Computed values

Task: estimate the r²SCAN+U+rVV10 result for MnWO3(SeO4) (C2/m).
Answer: volume 13.1 A^3/atom